First-principles data

1. moganite (SiO$_{2}$): PBEsol electron effective mass m* 0.50 m₀ [expt.: SiO2 (amorphous): electron mass 0.5 m_e (film, tunnelling effective mass, thermally grown thin oxide, Fowler-Nordheim tunnelling)]
2. ordered Ga$_{0.25}$Al$_{0.75}$Sb$_{0.25}$P$_{0.25}$As$_{0.5}$ (Amm2): vdW-DF3-opt2 (remark: doubtful) electron effective mass m* 0.16 m₀
3. FeAsO$_{4}$ (Pmn2$_{1}$): r2SCAN (remark: not the ground state) electron effective mass m* 3.08 m₀
4. ordered KI$_{0.5}$Br$_{1.5}$ (C2/m): r2SCAN electron effective mass m* 1.01 m₀
5. Ag$_{4}$Ca$_{2}$Ba$_{2}$Te$_{3}$SF$_{4}$ (I4mm): r2SCAN electron effective mass m* 0.31 m₀
6. ordered Cu$_{2}$Mo$_{1.5}$W$_{0.5}$O$_{7}$ (P1): PBEsol (remark: doubtful: the cell isn't fully relaxed) electron effective mass m* 2.15 m₀
7. PbCdBr2I2 (C2/m), sheet, 4 layers: rVV10 electron effective mass m* 0.33 m₀
8. Sn$_{2}$CaSe$_{3}$ (C2/m): PBEsol+SOC (remark: doubtful) electron effective mass m* 0.17 m₀
9. LiCs$_{2}$Sb (Cmcm): PBEsol+D3 electron effective mass m* 0.17 m₀
10. GaAl$_{2}$Cd$_{3}$As$_{3}$Se$_{3}$ (Cm): HSE06 electron effective mass m* 0.10 m₀
11. ordered MoSSe$_{0.5}$Te$_{0.5}$ (C2/m): rVV10 (remark: doubtful) electron effective mass m* 0.82 m₀
12. SrPS4 (P-1): r²SCAN+rVV10 (remark: doubtful) electron effective mass m* 2.07 m₀
13. PtSn$_{2}$Se$_{6}$ (P$\bar{3}$1m): optB88-vdW (remark: doubtful) electron effective mass m* 0.13 m₀
14. CrLiRb$_{2}$Br$_{6}$ (P$\bar{3}$m1): LDA electron effective mass m* 1.39 m₀
15. ordered Mg$_{0.25}$Zn$_{0.5}$Cd$_{0.25}$S$_{0.25}$Se$_{0.25}$Te$_{0.5}$ (P1): PBEsol electron effective mass m* 0.12 m₀
16. Sr$_{3}$AsSb (Pmmn): r2SCAN electron effective mass m* 0.50 m₀